Simulation summary

rutile tin dioxide, zinc-nitrogen pair (Zn_Sn–N_O), charge -2, spin 1/2, about C2v symmetry, nucleus: Sn with 6 O at 2.02 to 2.07 Å, 4.72 Å from the atom with the most spin | r2SCAN on HSE06 geometries (remark: the isotropic part lacks core polarization) | isotropic ¹¹⁹Sn hyperfine coupling a: 55.8 MHz | axial ¹¹⁹Sn hyperfine coupling b (A∥ = a + 2b): 0.88 MHz